crystal	system	method	remark	standard ΔG at 25 °C [kJ/mol]
aqueous conversion of [Zn(C2H4NO2)(OH)(H2O)3] (octahedral, singlet, ligand bound by 1 amine N and 1 carboxyl O) to [Zn(C2H4NO2)(OH)(H2O)2] (trigonal bipyramidal, singlet, ligand bound by 1 amine N and 1 carboxyl O)	balanced by liquid water; ligand, in any protonation state: glycinate	ωB97M-V/SMD//B3LYP-D4 with no outer waters	not checked against measurements	-10.1
aqueous conversion of [TaF4(OH)2]⁻ (octahedral, singlet) to [TaOF4(H2O)]⁻ (octahedral, singlet)	balanced with H2O(l)	ωB97M-V/SMD//B3LYP-D4 with no outer waters	not checked against measurements	10.9
the aqueous conversion of [Sn(C2H4NO2)(OH)3(H2O)] (distorted octahedral, singlet, ligand bound by 1 amine N and 1 carboxyl O) to [Sn(C2H4NO2)(OH)3] (trigonal bipyramidal, singlet, ligand bound by 1 amine N and 1 carboxyl O)	balanced by liquid water; ligand, in any protonation state: glycinate	LC-ωPBE-D3(BJ)/SMD//B3LYP-D4 with no outer waters	not checked against measurements	16.5
the aqueous conversion of [Ag(C3H4N2)(OH)] (linear, singlet, ligand bound by 1 ring N, protonated at ring N) to [Ag(C3H3N2)(H2O)] (linear, singlet, ligand bound by 1 ring N)	balanced by liquid water; ligand, in any protonation state: pyrazole	LC-ωPBE-D3(BJ)/SMD//B3LYP-D4 with no outer waters	not checked against measurements	13.4
reaction [ZrCl(OH)3(H2O)2] (distorted octahedral, S = 0) → [ZrCl(OH)3(H2O)] (trigonal bipyramidal, S = 0) in water	balanced with H2O(l)	LC-ωPBE-D3(BJ)/SMD//B3LYP-D4 with no outer waters	not checked against measurements	24.2
aqueous conversion of [Zr(H3SiO4)(OH)3(H2O)2] (distorted octahedral, singlet, ligand bound by 1 O, protonated at O ×3) to [Zr(H3SiO4)(OH)3(H2O)] (trigonal bipyramidal, singlet, ligand bound by 1 O, protonated at O ×3)	balanced by liquid water; ligand, in any protonation state: silicate	LC-ωPBE-D3(BJ)/SMD//B3LYP-D4 with no outer waters	not checked against measurements	8.1
aqueous conversion of [Sc(OH)(H2O)5]²⁺ (octahedral, singlet) to [Sc(OH)(H2O)6]²⁺ (pentagonal bipyramidal, singlet)	balanced with H2O(l)	r2SCAN-D4/SMD//B3LYP-D4 with no outer waters	not checked against measurements	4.1
aqueous conversion of [Cu(CN)(H2O)4]⁺ (square pyramidal, doublet, ligand bound by 1 C) to [Cu(CN)(H2O)5]⁺ (octahedral, doublet, ligand bound by 1 C)	balanced by liquid water; ligand, in any protonation state: cyanide	LC-ωPBE-D3(BJ)/SMD//B3LYP-D4 with no outer waters	not checked against measurements	7.4
aqueous conversion of [Fe(C2H4NO2)(OH)(H2O)3]⁺ (octahedral, sextet, ligand bound by 1 amine N and 1 carboxyl O) to [Fe(C2H5NO2)(OH)2(H2O)3]⁺ (octahedral, sextet, ligand bound by 1 carboxyl O, protonated at amine N)	balanced by liquid water; ligand, in any protonation state: glycinate	ωB97M-V/SMD//B3LYP-D4 with no outer waters	not checked against measurements	17.6
the aqueous conversion of [In(NO3)(OH)(H2O)4]⁺ (octahedral, singlet, ligand bound by 1 O) to [In(NO3)(OH)(H2O)5]⁺ (capped trigonal prismatic, singlet, ligand bound by 1 O)	balanced by liquid water; ligand, in any protonation state: nitrate	ωB97M-V/SMD//B3LYP-D4 with 12 explicit outer waters and a learned potential's vibrations	not checked against measurements; unsure by about 10 kJ/mol	25.0
aqueous conversion of [Ge(OH)2(H2O)] (trigonal pyramidal, singlet) to [Ge(OH)2(H2O)2] (seesaw, singlet)	balanced with H2O(l)	PBE0-D3(BJ)/SMD//B3LYP-D4 with no outer waters	not checked against measurements	16.5
the aqueous conversion of [Ag(C2H8N2)(H2O)2]⁺ (roughly tetrahedral, singlet, ligand bound by 2 amine N) to [Ag(C2H8N2)(H2O)]⁺ (trigonal planar, singlet, ligand bound by 2 amine N)	balanced by liquid water; ligand, in any protonation state: ethylenediamine	PBE0-D3(BJ)/SMD//B3LYP-D4 with no outer waters	not checked against measurements	-9.0